DFT results

We ran HSE06 hybrid DFT on the Be–F complex (Be_Ga–F_i) in gallium mononitride (charge -1, spin 1/2, about Cs symmetry, nucleus: Be with 1 F at 1.54 Å and 3 N at 1.80 to 1.82 Å, part of the defect, 3.12 Å from the atom with the most spin) and found that its smallest in absolute value of the three ⁹Be principal hyperfine couplings is -0.30 MHz, its principal hyperfine value of Be-9, middle in magnitude is 1.04 MHz and its principal ⁹Be hyperfine coupling largest in magnitude is 1.27 MHz.